[LAK] Nb2SeS (Cm): density of states within about 0.4 eV of the Fermi level = 0.596 states/eV per atom
[hybrid DFT (HSE06)] PtCoBa2N (P4/mmm): density of states within about 0.4 eV of the Fermi level = 0.083 states/eV per atom, largest spin moment on one atom = 1.754 μB
[DFT (r2SCAN)] Ge3Hg3Se5Te (C2/m): density of states within about 0.4 eV of the Fermi level = 0.247 states/eV per atom
[DFT (r2SCAN)] Cu2C3S3 (P-1): density of states within about 0.4 eV of the Fermi level = 0.209 states/eV per atom
[DFT-PBEsol] Cu6Pd2AuPt3 (I4mm), +1.5% biaxial strain in the (100) plane (remark: doubtful: the average over energy may be far from the value at the Fermi level itself, and can even change the other way): density of states within about 0.4 eV of the Fermi level = 0.820 states/eV per atom
[MS-PBEl] SnAl5Pd3Ru3 (Cmm2): density of states within about 0.4 eV of the Fermi level = 0.227 states/eV per atom
[DFT-PBEsol] Al9Rh5Cu (R3), at 9 GPa: density of states within about 0.4 eV of the Fermi level = 0.414 states/eV per atom
[v2-sregTM] Ti2Se3Te (P-6m2), +2.4% uniaxial strain along [0001]: density of states within about 0.4 eV of the Fermi level = 0.597 states/eV per atom